r²SCAN+U and HSE06 run on VTaMg2O6 in R3, no. 146 finished: elastic constant (C15) = 7.0 GPa
r2SCAN meta-GGA run on Al2CuAgO4 in P-6m2, no. 187 finished: elastic constant (C11) = 319 GPa, elastic constant (C12) = 86.7 GPa, elastic constant (C13) = 78.0 GPa, elastic constant (C33) = 549 GPa, elastic constant (C44) = 24.0 GPa
r²SCAN+rVV10 and r²SCAN run on Ge2O3(SO4) in Pmn21 finished: elastic constant (C11) = 126 GPa, elastic constant (C12) = 8.0 GPa, elastic constant (C13) = 51.4 GPa, elastic constant (C22) = 14.1 GPa, elastic constant (C23) = 7.5 GPa, elastic constant (C33) = 62.7 GPa
r²SCAN+U and HSE06 run on NiNb2O6 in P321 finished: elastic constant (C11) = 306 GPa, elastic constant (C12) = 132 GPa, elastic constant (C13) = 155 GPa, elastic constant (C33) = 324 GPa, elastic constant (C44) = 111 GPa, elastic constant (C14) = 0.4 GPa
r²SCAN+rVV10 and r²SCAN run on AsP5 in Cm, no. 8 finished: elastic constant (C46) = 4.7 GPa
r²SCAN and PBEsol+U run on Ir2EuP2 in P3_221, no. 154 finished: elastic constant (C11) = 204 GPa, elastic constant (C12) = 126 GPa, elastic constant (C13) = 107 GPa, elastic constant (C33) = 265 GPa, elastic constant (C44) = 69.3 GPa, elastic constant (C14) = 10.0 GPa
r²SCAN+rVV10 and r²SCAN run on gallium(II) sulfide in R3m, no. 160 finished: elastic constant (C11) = 125 GPa, elastic constant (C12) = 32.8 GPa, elastic constant (C13) = 10.7 GPa, elastic constant (C33) = 34.5 GPa, elastic constant (C44) = 10.4 GPa, elastic constant (C14) = 2.8 GPa
r²SCAN+rVV10 and HSE06 run on Eu4OCl6 in P6_3mc, no. 186 finished: elastic constant (C11) = 71.6 GPa, elastic constant (C12) = 36.8 GPa, elastic constant (C13) = 29.8 GPa, elastic constant (C33) = 60.5 GPa, elastic constant (C44) = 14.9 GPa
r²SCAN+rVV10 and r²SCAN run on Th3Sb4 in I-43d, no. 220 finished: elastic constant (C11) = 155 GPa, elastic constant (C12) = 49.8 GPa, elastic constant (C44) = 43.2 GPa
r2SCAN meta-GGA run on clinobarylite (Be2BaSi2O7) finished: elastic constant (C11) = 175 GPa, elastic constant (C12) = 54.3 GPa, elastic constant (C13) = 33.9 GPa, elastic constant (C22) = 203 GPa, elastic constant (C23) = 42.7 GPa, elastic constant (C33) = 200 GPa
r²SCAN+rVV10 and r²SCAN run on In3AgP2Te2 in P-4m2, no. 115 finished: elastic constant (C11) = 91.4 GPa, elastic constant (C12) = 29.8 GPa, elastic constant (C13) = 47.0 GPa, elastic constant (C33) = 76.5 GPa, elastic constant (C44) = 23.1 GPa, elastic constant (C66) = 13.3 GPa
r²SCAN+U and HSE06 run on MoWGaO6 in Pc, no. 7 finished: elastic constant (C44) = 120 GPa, elastic constant (C55) = 119 GPa, elastic constant (C66) = 203 GPa, elastic constant (C15) = -7.1 GPa, elastic constant (C25) = 1.8 GPa, elastic constant (C35) = -3.8 GPa
r2SCAN meta-GGA run on GaAgLa2S5 in Cmc2_1, no. 36 finished: elastic constant (C11) = 145 GPa, elastic constant (C12) = 47.5 GPa, elastic constant (C13) = 49.7 GPa, elastic constant (C22) = 77.7 GPa, elastic constant (C23) = 47.9 GPa, elastic constant (C33) = 106 GPa
r²SCAN+rVV10 and r²SCAN run on VAg3SeS3 in R3m, no. 160 finished: elastic constant (C11) = 39.9 GPa, elastic constant (C12) = 20.0 GPa, elastic constant (C13) = 22.4 GPa, elastic constant (C33) = 28.0 GPa, elastic constant (C44) = 13.8 GPa, elastic constant (C14) = 6.4 GPa
r2SCAN meta-GGA run on Bi14O36Se5 in C2, no. 5 finished: elastic constant (C46) = -0.7 GPa
r²SCAN and PBEsol+U run on V2ZrSe4 in Cm, no. 8 finished: elastic constant (C46) = 8.4 GPa
r²SCAN and HSE06 run on Cu2Lu2O5 in Pna2_1, no. 33 finished: elastic constant (C11) = 240 GPa, elastic constant (C12) = 79.3 GPa, elastic constant (C13) = 117 GPa, elastic constant (C22) = 212 GPa, elastic constant (C23) = 89.7 GPa, elastic constant (C33) = 247 GPa
r2SCAN meta-GGA run on K3SbO3 in P2_13, no. 198 finished: elastic constant (C11) = 33.5 GPa, elastic constant (C12) = 17.9 GPa, elastic constant (C44) = 12.6 GPa
r²SCAN+rVV10 and r²SCAN run on AgC12N2H8Cl in C2, no. 5 finished: elastic constant (C11) = 37.0 GPa, elastic constant (C12) = 10.1 GPa, elastic constant (C13) = 12.3 GPa, elastic constant (C22) = 34.2 GPa, elastic constant (C23) = 16.2 GPa, elastic constant (C33) = 22.9 GPa
r2SCAN meta-GGA run on GaAl2P3O12 in C2, no. 5 finished: elastic constant (C46) = 8.8 GPa
r2SCAN meta-GGA run on AgHg2BS4 in Pmn21 finished: elastic constant (C44) = 18.4 GPa, elastic constant (C55) = 21.0 GPa, elastic constant (C66) = 18.7 GPa
r2SCAN meta-GGA run on ZnY6Si2S14 in P3, no. 143 finished: elastic constant (C11) = 123 GPa, elastic constant (C12) = 45.3 GPa, elastic constant (C13) = 58.5 GPa, elastic constant (C33) = 78.6 GPa, elastic constant (C44) = 44.1 GPa, elastic constant (C14) = 2.9 GPa
r2SCAN meta-GGA run on CaP2N4 in Cc, no. 9 finished: elastic constant (C44) = 105 GPa, elastic constant (C55) = 125 GPa, elastic constant (C66) = 61.8 GPa, elastic constant (C15) = 2.8 GPa, elastic constant (C25) = 36.9 GPa, elastic constant (C35) = -3.6 GPa
r2SCAN meta-GGA run on InLa3S6 in P2_12_12, no. 18 finished: elastic constant (C44) = 34.4 GPa, elastic constant (C55) = 34.2 GPa, elastic constant (C66) = 27.6 GPa
r²SCAN and HSE06 run on CaBi2RuO6 in C2 finished: elastic constant (C46) = -27.5 GPa
r2SCAN meta-GGA run on AgCd2AlO4 in I-42m finished: elastic constant (C11) = 147 GPa, elastic constant (C12) = 119 GPa, elastic constant (C13) = 105 GPa, elastic constant (C33) = 109 GPa, elastic constant (C44) = 29.2 GPa, elastic constant (C66) = 34.5 GPa
r2SCAN meta-GGA run on stillwellite-type strontium borophosphate finished: elastic constant (C11) = 178 GPa, elastic constant (C12) = 64.8 GPa, elastic constant (C13) = 40.4 GPa, elastic constant (C33) = 240 GPa, elastic constant (C44) = 50.3 GPa, elastic constant (C14) = 0.5 GPa
r2SCAN meta-GGA run on rubidium hydroxide in Cmc2_1, no. 36 finished: elastic constant (C44) = 15.5 GPa, elastic constant (C55) = 21.2 GPa, elastic constant (C66) = 6.1 GPa
r2SCAN meta-GGA run on strontium zirconate in P4mm, no. 99 finished: elastic constant (C11) = 306 GPa, elastic constant (C12) = 84.6 GPa, elastic constant (C13) = 92.9 GPa, elastic constant (C33) = 223 GPa, elastic constant (C44) = 49.7 GPa, elastic constant (C66) = 80.4 GPa
r²SCAN+U and HSE06 run on CeB4O6(OH)2Cl in Cc finished: elastic constant (C46) = -1.8 GPa
DFT (PBEsol) run on weberite-type NbGd3O7 in C222_1, no. 20 finished: elastic constant (C11) = 168 GPa, elastic constant (C12) = 79.3 GPa, elastic constant (C13) = 102 GPa, elastic constant (C22) = 270 GPa, elastic constant (C23) = 113 GPa, elastic constant (C33) = 291 GPa
r²SCAN+rVV10 and r²SCAN run on AuPS2 in Pm finished: elastic constant (C44) = 11.0 GPa, elastic constant (C55) = 12.5 GPa, elastic constant (C66) = 5.0 GPa, elastic constant (C15) = -8.3 GPa, elastic constant (C25) = -1.2 GPa, elastic constant (C35) = 1.1 GPa